| Crystal | Symmetry | System | Method | Remark | Result | experiment |
|---|---|---|---|---|---|---|
| rhombohedral Ca<sub>2</sub>SnGeTe<sub>4</sub> | R-3m | (0001)-oriented surface | r²SCAN | - | surface energy per unit area 0.26 J m⁻² | - |
| monoclinic K<sub>8</sub>Ba<sub>7</sub>SnNb<sub>8</sub>S<sub>32</sub> | Pm | - | HSEsol | - | volumetric mass density 3.33 g/cm³; formation energy with respect to competing phases 30 meV per atom | - |
| tetragonal Ta<sub>2</sub>WB<sub>2</sub> | P4/mbm | (211)-oriented surface | r²SCAN | - | surface energy per unit area 3.59 J m⁻² | - |
| orthorhombic CsCuZrSe<sub>3</sub> | Cmcm | elements: metals | r²SCAN+rVV10 | another defect is cheaper | formation energy of the most stable exchange antisite pair 2.14 eV | - |
| antifluorite K<sub>2</sub>Se | - | - | HSE | - | E<sub>f</sub> -1.20 eV atom⁻¹ | formation enthalpy -373 kJ/mol (CaF2 structure (C1), 298 K) |
| orthorhombic Rh<sub>2</sub>Al<sub>5</sub> | Ibam | - | r²SCAN | - | mean atomic volume 14.8 Å3/atom | - |
| orthorhombic GaVO<sub>4</sub> | Cmcm | - | r²SCAN | - | E<sub>f</sub> -2.33 eV atom⁻¹ | - |
| monoclinic BaZr<sub>4</sub>N<sub>6</sub> | P2/m | - | r²SCAN | - | volumetric mass density 5.71 g/cm³; formation energy with respect to competing phases -4 meV per atom; cohesive energy of the solid 6.58 eV atom⁻¹ | - |
| double perovskite La<sub>2</sub>MgGeO<sub>6</sub> | - | - | HSE | - | computed E<sub>g</sub> (direct) 6.11 eV | - |
| tetragonal Mg<sub>4</sub>ZnO<sub>5</sub> | I4/m | - | HSE06 with spin-orbit coupling where it matters, at 300 K | - | electron density-of-states effective mass (HSE06) 0.35 mₑ | - |
| trigonal Li<sub>11</sub>Ga<sub>4</sub>C<sub>24</sub> | P-3m1 | - | r²SCAN | - | E<sub>f</sub> -0.08 eV atom⁻¹ | - |
| orthorhombic NaBiTi<sub>2</sub>O<sub>6</sub> | Amm2 | - | r²SCAN | - | net magnetic moment μ 0.00 μB per atom | - |
| tetragonal Zr<sub>4</sub>NbC<sub>5</sub> | I4/mmm | - | r²SCAN | - | shear modulus μ 185 GPa; E 444 GPa | - |
| Ta5Ag | C2/m | - | r²SCAN | - | volumetric mass density 15.61 g/cm³; formation energy with respect to competing phases 34 meV per atom; cohesive energy of the solid 7.08 eV atom⁻¹; DOS(E<sub>F</sub>) 1.04 per eV per atom | - |
| hexagonal MgGa<sub>2</sub>N<sub>2</sub> | P6<sub>3</sub>/mmc | - | HSE | - | computed E<sub>gap</sub> 2.52 eV | - |
| orthorhombic Zr<sub>4</sub>Mn<sub>3</sub>Fe<sub>2</sub>Ni<sub>2</sub>Ru | Amm2 | - | r²SCAN | - | mean formation energy of a set of vacancies 2.36 eV | - |
| rhombohedral K<sub>2</sub>Mo<sub>3</sub>S<sub>4</sub> | R-3 | - | HSE | - | computed E<sub>g</sub> (direct) 0.98 eV; computed band gap in the presence of spin-orbit coupling 0.81 eV | - |
| cubic Pb<sub>3</sub>Gd<sub>2</sub>Zr<sub>3</sub>O<sub>12</sub> | Im-3m | - | r²SCAN | - | mean atomic volume 14.7 Å3/atom | - |
| hexagonal CsPt<sub>3</sub>S<sub>4</sub> | P6/mmm | - | GGA-PBEsol | - | E<sub>f</sub> -0.52 eV atom⁻¹ | - |
| Na4GaVN4 | P21212 | - | r²SCAN | - | E<sub>f</sub> -0.55 eV atom⁻¹ | - |
| orthorhombic CsBa<sub>20</sub>O<sub>20</sub> | Fmmm | - | r²SCAN+rVV10 | - | mean atomic volume 26.2 Å3/atom | - |
| Cs4RbBiNbO3 | Cmc21 | - | r²SCAN+rVV10 | - | weighted surface energy of the Wulff shape 0.21 J m⁻²; fractional area of the dominant set of symmetry-equivalent faces on the Wulff polyhedron 42 %; flatness of the equilibrium crystal shape 1.03; Wulff shape elongation 1.39; degree of sphericity of the equilibrium crystal habit 0.91; E<sub>f</sub> of a 5 nm nanoparticle -1.499 eV atom⁻¹ | - |
| triclinic PbSn<sub>2</sub>(SO<sub>4</sub>)<sub>2</sub>(SeO<sub>4</sub>)<sub>4</sub> | P-1 | - | r²SCAN+rVV10 | - | mean atomic volume 13.7 Å3/atom | - |
| cubic IrSb<sub>2</sub> | Pa-3 | (100)-oriented surface | r²SCAN+rVV10 | - | work function φ 4.48 eV | - |